Computed values

- reactant complex of the gas-phase protolysis TaH3Cp2 + CH3SH → TaH3(CH3S)Cp + CpH, S = 0: ωB97X-D3(BJ) Ta-C distance (bond that the reaction breaks) 2.38 Å, Ta-C Mayer bond order (bond that the reaction breaks) 2.03, H-S distance (bond that the reaction breaks) 1.35 Å, H-S Mayer bond order (bond that the reaction breaks) 0.93, Ta-S distance (bond that the reaction forms) 4.33 Å, Ta-S Mayer bond order (bond that the reaction forms) 0.03
- ligand redistribution Ta(CH3)4Cl(g) + Al(CH3)3(g) → Ta(CH3)5(g) + Al(CH3)2Cl(g): ωB97X-D3(BJ) Ta-C distance (new bond in the first product) 2.17 Å, Ta-C Mayer bond order (new bond in the first product) 1.06, Hirshfeld charge on the Ta in the first product 0.73 e, Al-Cl distance (new bond in the second product) 2.11 Å, Al-Cl Mayer bond order (new bond in the second product) 1.14, Hirshfeld charge on the Al in the second product 0.58 e